crystal & symmetry & functional & film extinction coefficient at 248 nm & Re(ñ) of the film at 248 nm \\
\hline
Fe$_4$CoGa & P4/mmm, No. 123 & r2SCAN, with independent particles & 1.96 & 1.41 \\
BiMoAsO$_6$ & C2, No. 5 & r2SCAN with the gap of HSE06, with independent particles & 0.48 & 2.75 \\